rhombohedral La2 P1 Pd6 [R-3m] by MACE-MPA-0 (machine-learned potential) (remark: without LO-TO splitting) -> top zone-centre optical mode 324 cm-1
Ta5RhPt4 [P4/mmm] by MACE-MPA-0 (machine-learned potential) (remark: without LO-TO splitting) -> top zone-centre optical mode 175 cm-1
tetragonal Ga1 Mn2 W1 [P4/mmm] by PET-OMat-S (machine-learned potential) (remark: without LO-TO splitting) -> top zone-centre optical mode 285 cm-1
tetragonal Bi1 Ga1 Hf2 Pt2 [I-42d] by DFT (PBEsol) (remark: without LO-TO splitting) -> top zone-centre optical mode 191 cm-1
Ti3GaC [P4/mbm] by DFT (PBEsol) (remark: without LO-TO splitting) -> top zone-centre optical mode 710 cm-1
orthorhombic Co1 Rh2 W1 [Ama2] by DFT (PBEsol) (remark: without LO-TO splitting) -> top zone-centre optical mode 273 cm-1
tetragonal Co4 Ge4 Sn2 Y1 [I-42m] by DFT (PBEsol) (remark: without LO-TO splitting) -> top zone-centre optical mode 328 cm-1
Ru2Ni [Cmcm] by DFT (PBEsol) (remark: without LO-TO splitting) -> top zone-centre optical mode 274 cm-1